Simulation summary

compound & space group & system & functional & remark & result \\
\hline
Mg-Pd-Ag compound Mg4PdAg2 & #166 & neutral Mg antisite on the Pd site, 28-atom simulation cell & DFT-r2SCAN & - & density of states within about 0.4 eV of the Fermi level 0.305 states/eV per atom \\
Nb2Mo2S3Se5 & #8 & ultrathin sheet, number of layers: 1 & r²SCAN+D3(BJ) & doubtful & electron affinity 5.7 eV \\
tin sulfide (Sn6S5) & #12 & - & r²SCAN-L & - & density of states within about 0.4 eV of the Fermi level 0.277 states/eV per atom \\
barium lutetium oxide (Ba2Lu2O5) & #46 & - & DSH & - & theoretical widest gap near the Fermi level 5.323 eV; theoretical gap between filled and empty levels 5.323 eV \\